Task: estimate the TASK result for zinc-blende BePo (F-43m).
Answer: theoretical band-gap energy 2.78 eV

Task: estimate the HSEsol result for Sr₄Si₃GeF₄ (Pm, monoclinic).
Answer: theoretical band-gap energy 0.89 eV

Task: estimate the N12 result for Sn₄AuPt (P4/mmm, tetragonal).
Answer: DOS near E_F (about ±0.2 eV) 0.430 states/eV per atom

Q: What does optB88-vdW give for Re₂SeTe₃ (P1̄, triclinic)?
A: The theoretical widest band gap in the vicinity of the Fermi level is 0.447 eV and the theoretical occupied-unoccupied gap is 0.447 eV.

Q: What does r²SCAN+D3(BJ)-ATM give for AlMo (Fd3̄m, cubic)?
A: The DOS near E_F (about ±0.2 eV) is 0.245 states/eV per atom.

Q: What does HISS give for a Vac_In⁰ center (site 2 of 7) in In₇NAs₆ (R3m, rhombohedral) (supercell of 42 atoms) (remark: doubtful: the cell isn't fully relaxed)?
A: The theoretical widest band gap in the vicinity of the Fermi level is 0.560 eV, the theoretical occupied-unoccupied gap is 0.560 eV, the net μ_spin per cell is 3 μ_B and the maximum local spin moment is 0.810 μ_B.

Task: estimate the r2SCAN meta-GGA result for Sn₂GaAs (I4̄2d, tetragonal).
Answer: cell volume per atom 29.1 Å³ per atom

Q: What does DFT-LDA give for the (10-10) surface of Cs2KI3 (P-3m1) (13.6 Å film)?
A: The surface energy per unit area is 0.32 J/m^2.

Q: What does r²SCAN+rVV10 give for Al₄Au₃PdY₂ (P4̄m2, tetragonal)?
A: The DOS near E_F (about ±0.4 eV) is 0.441 states/eV per atom.

Task: estimate the rVV10 result for Re substituting for Se (site 1 of 3) in HfSe3 (P21/m) (1 in 24).
Answer: substitutional energy 2.31 eV

Task: estimate the HSE06 hybrid DFT result for a film with its surfaces parallel to the (001) planes of Pt₃La₃P₂ (around 8 Å in thickness, indices relative to the ordered structure's axes).
Answer: theoretical band-gap energy 0.00 eV

Q: What does GGA-PBEsol give for AuCuNi₅Ir (Immm, orthorhombic) (remark: doubtful)?
A: The total magnetic moment per atom is 0.17 Bohr magnetons per atom.

Task: estimate the LAK result for AgNa₂Cl₃ (I4/mmm, tetragonal).
Answer: average electron effective mass 0.41 m_e

Q: What does r2SCAN meta-GGA give for the (100) surface of Hf2Ni2Au (P4/mbm) (6.9 Å film)?
A: The surface energy per unit area is 2.20 J/m^2.

Q: What does rVV10 give for a Vac_S⁰ center (site 3 of 3) in MoTa₄S₃Se₇ (R3m, rhombohedral) (supercell of 45 atoms)?
A: The DOS near E_F (about ±0.4 eV) is 0.541 states/eV per atom.

Q: What does GGA-PBEsol give for substitutional vanadium on the Mo site in rhombohedral MoB₂ (sublattice concentration 1/8)?
A: The DOS near E_F (about ±0.4 eV) is 0.311 states/eV per atom.

Task: estimate the DFT-LDA result for a Ga_As center in Sc₁₀Sb₃As₃ (P6̄2m, hexagonal) (sublattice concentration 1/6).
Answer: DOS near E_F (about ±0.4 eV) 0.844 states/eV per atom

Q: What does DSH give for a Va_O⁰ center (site 5 of 5) in NiSe₂V₂O₁₀ (P1̄, triclinic) (supercell of 30 atoms)?
A: The theoretical occupied-unoccupied gap is 3.510 eV, the net μ_spin per cell is 6 μ_B and the maximum local spin moment is 1.835 μ_B.

Task: estimate the vdW-DF result for a Sc_Ta center in Mo₃W₂Ta₃ (R3̄m, rhombohedral) (sublattice concentration 1/12).
Answer: DOS near E_F (about ±0.4 eV) 0.645 states/eV per atom

Q: What does PET-OMat-S (machine-learned potential) give for a Caᵢ⁰ center in Zn₄CaSi₃ (P4/mmm, tetragonal) (32-atom host supercell, chemical potentials taken from the elemental phases)?
A: The defect formation energy is 0.65 eV.

Q: What does HSE06 hybrid DFT give for a Ta_Ga center in GaSb (6.25% Ta-doped) (remark: doubtful: differences from other cells or methods may come from unequal k-meshes, smearings or other settings)?
A: The theoretical widest band gap in the vicinity of the Fermi level is 0.783 eV and the theoretical occupied-unoccupied gap is 0.783 eV.
In experiments on undoped GaSb (sphalerite, F-43m), the band gap is 0.72 eV.

Q: What does HSE06 hybrid DFT give for a Mn_V center in Ir₃V (Pm3̄m, cubic) (sublattice concentration 1/8)?
A: The DOS near E_F (about ±0.4 eV) is 0.391 states/eV per atom, the spin polarization near the Fermi level is 19.15 %, the net μ_spin per cell is 4.518 μ_B and the maximum local spin moment is 4.121 μ_B.

Q: What does PET-OMat-S (machine-learned potential) give for a Siᵢ⁰ center in LaSi₂TaO₈ (I4̄, tetragonal) (24-atom host supercell, chemical potentials taken from the elemental phases)?
A: The defect formation energy is 3.90 eV.

Q: What does GGA-PBEsol give for a (112̄0)-oriented MoWGe₂ surface (P6̄m2, hexagonal) (9.5 Å thick film)?
A: The DOS near E_F (about ±0.2 eV) is 0.552 states/eV per atom.

Q: What does GGA-PBEsol give for IrCs₄O₄ (C2/m, monoclinic)?
A: The cell volume per atom is 23.8 Å³ per atom.

Q: What does GGA-PBEsol give for CuZnMgSrSi₂ (C2/m, monoclinic)?
A: The DOS near E_F (about ±0.4 eV) is 0.352 states/eV per atom and the energy relative to the composition-weighted average of SrMgZn₂Si₂ and SrMgCu₂Si₂ in their P3̄m1 forms is 0.186 meV per atom.

Task: estimate the DFT-LDA result for the (010) surface of CdSnO3 (P21/m) (8.1 Å film).
Answer: VBM depth below vacuum 5.88 eV

Task: estimate the DD-RSH-CAM result for TiHfMgO₅ (Cmc2₁, orthorhombic).
Answer: onset energy of strong light absorption (abs. coeff. 10/μm) 6.938 eV, spectral reflectance at 589 nm 9.061 %, n(589 nm) 1.861, extinction coefficient at 589 nm 0.000, n(193 nm) 2.306 and extinction coefficient at 193 nm 0.000

Q: What does r2SCAN meta-GGA give for an As_S center (site 5 of 8) in Zn₃HgS₄ (Pm, monoclinic) (sublattice concentration 1/16) (remark: doubtful: the moment doesn't fit the electron count, so bands are partly filled on this k-mesh)?
A: The net μ_spin per cell is 0.539 μ_B and the maximum local spin moment is 0.143 μ_B.

Task: estimate the PET-OMat-S (machine-learned potential) result for Ga₄InAs₅ (Cm, monoclinic).
Answer: θ_D from the mean sound velocity 289.4 K

Task: estimate the GGA-PBEsol result for a (112̄0)-oriented La₃P₂S surface (P3̄m1, trigonal) (10.5 Å thick film).
Answer: vacuum work function 2.88 eV

Task: estimate the DFT-LDA result for a Va_Ti⁰ center in Mo₃V₄Ti (P4/mmm, tetragonal) (32-atom host supercell, chemical potentials taken from the elemental phases) (remark: doubtful: it includes the strain energy of another functional's geometry).
Answer: defect formation energy 3.43 eV